Calculated properties

## Cu [Fm-3m, #225], brittle cleavage along a (100) sheet of S solutes occupying Cu lattice sites, Γ_S = 3.92 nm⁻² (1 per 4 primitive 2D cells), cell charge q = 0, cleaved between atomic planes spaced by 1.79 Å
r²SCAN results
traction (at a rigid opening of 2.2 Å): 3.82 GPa

## MoSi2 [I4/mmm, #139], brittle cleavage along a (001) sheet of Pd solutes occupying Mo lattice sites, C11b structure with 2.44 Pd atoms per nm² (equivalently 1 per 4 2D primitive cells), neutral cell, separation between planes 1.33 Å apart, both cleavage faces terminated by Si
r²SCAN results
traction (at a rigid opening of 0.25 Å): 25.2 GPa
traction (at a rigid opening of 0.45 Å): 31.3 GPa
traction (at a rigid opening of 0.53 Å): 31.7 GPa
traction (at a rigid opening of 0.65 Å): 31.0 GPa
traction (at a rigid opening of 0.9 Å): 26.4 GPa
traction (at a rigid opening of 1.4 Å): 14.0 GPa

## Zr [P63/mmc, #194], cleavage along the (0001) plane, interlayer spacing 2.58 Å at the cleavage plane
r²SCAN results
remark: r2SCAN probably overstates the clean faces' magnetism
traction (at a rigid opening of 0.15 Å): 6.15 GPa
traction (at a rigid opening of 0.3 Å): 10.9 GPa
traction (at a rigid opening of 0.45 Å): 14.3 GPa
traction (at a rigid opening of 0.6 Å): 16.5 GPa
traction (at a rigid opening of 0.8 Å): 18.1 GPa
traction (at a rigid opening of 0.95 Å): 18.4 GPa

## AlN [P63mc, #186], brittle cleavage along a (10-10) sheet of Mn solutes occupying Al lattice sites, wurtzite, 1.62 Mn atoms/nm² (1 per 4 primitive surface cells), charge-neutral supercell, cleaved across an interlayer spacing of 1.79 Å, both faces terminated by Al and N
r²SCAN results
traction (at a rigid opening of 0.25 Å): 35.7 GPa
traction (at a rigid opening of 0.45 Å): 41.7 GPa
traction (at a rigid opening of 0.65 Å): 39.5 GPa
traction (at a rigid opening of 0.9 Å): 32.6 GPa
traction (at a rigid opening of 1.4 Å): 18.2 GPa
traction (at a rigid opening of 2.2 Å): 5.84 GPa

## TiSi [Pnma, #62], cleavage along the (001) plane, FeB structure type (axes b < c < a), 1.28 Å gap between the cut planes, Ti termination on both surfaces
r²SCAN results
traction (at a rigid opening of 1.05 Å): 22.2 GPa
traction (at a rigid opening of 1.4 Å): 13.7 GPa
traction (at a rigid opening of 1.9 Å): 7.07 GPa
traction (at a rigid opening of 2.6 Å): 2.96 GPa
traction (at a rigid opening of 3.6 Å): 0.71 GPa

## ZnO [P63mc], cleavage on the (0001) plane, wurtzite structure, cut between atomic planes 1.98 Å apart, with Zn outermost on one side and O on the other
r²SCAN results
traction (at a rigid opening of 1.4 Å): 13.9 GPa
traction (at a rigid opening of 1.9 Å): 7.55 GPa
traction (at a rigid opening of 2.6 Å): 3.10 GPa
traction (at a rigid opening of 3.6 Å): 1.42 GPa

## KTaO3 [Pm-3m, #221], cleavage along the (100) plane, cubic perovskite, cut between planes 2.00 Å apart, K–O-terminated on one side and Ta–O-terminated on the other
r²SCAN results
traction (at a rigid opening of 0.15 Å): 19.0 GPa
traction (at a rigid opening of 0.3 Å): 26.6 GPa
traction (at a rigid opening of 0.45 Å): 28.4 GPa
traction (at a rigid opening of 0.6 Å): 27.4 GPa
traction (at a rigid opening of 0.8 Å): 24.2 GPa
traction (at a rigid opening of 1.05 Å): 19.4 GPa

## HfS2 [P-3m1, #164], cleavage along the (10-10) plane, 1T, interplanar spacing at the cut 1.05 Å, S outermost on both halves
r2SCAN+rVV10 results
traction (at a rigid opening of 0.15 Å): 9.20 GPa
traction (at a rigid opening of 0.3 Å): 14.1 GPa
traction (at a rigid opening of 0.45 Å): 16.0 GPa
traction (at a rigid opening of 0.53 Å): 16.2 GPa
traction (at a rigid opening of 0.6 Å): 16.1 GPa
traction (at a rigid opening of 0.8 Å): 14.5 GPa

## NiAl3 [Pnma, #62], cleavage along the (001) plane, cementite-type structure, axes c < a < b, cut between atomic planes 1.10 Å apart, with Al outermost on both sides
r²SCAN results
traction (at a rigid opening of 0.15 Å): 11.9 GPa
traction (at a rigid opening of 0.3 Å): 18.2 GPa
traction (at a rigid opening of 0.45 Å): 21.0 GPa
traction (at a rigid opening of 0.54 Å): 21.4 GPa
traction (at a rigid opening of 0.6 Å): 21.3 GPa
traction (at a rigid opening of 0.8 Å): 19.5 GPa

## PtSi [Pnma], cleavage on the (101) plane, MnP-type structure, axes b < a < c, cut between atomic planes 0.78 Å apart, with Si outermost on both sides
r²SCAN results
remark: in r2SCAN the structure is unstable, or nearly so, even before it's strained
traction (at a rigid opening of 0.15 Å): 15.1 GPa
traction (at a rigid opening of 0.3 Å): 23.5 GPa
traction (at a rigid opening of 0.45 Å): 27.2 GPa
traction (at a rigid opening of 0.55 Å): 27.8 GPa
traction (at a rigid opening of 0.6 Å): 27.7 GPa
traction (at a rigid opening of 0.8 Å): 24.7 GPa

## Ge [Fd-3m, #227], brittle cleavage along a (111) sheet of P solutes occupying Ge lattice sites, Γ_P = 1.79 nm⁻² (1 per 4 primitive 2D cells), cell charge q = 0, cleaved between atomic planes spaced by 2.46 Å
r²SCAN results
traction (at a rigid opening of 0.25 Å): 11.4 GPa
traction (at a rigid opening of 0.45 Å): 14.5 GPa
traction (at a rigid opening of 0.53 Å): 14.3 GPa
traction (at a rigid opening of 0.65 Å): 14.4 GPa
traction (at a rigid opening of 0.9 Å): 12.8 GPa
traction (at a rigid opening of 1.4 Å): 8.23 GPa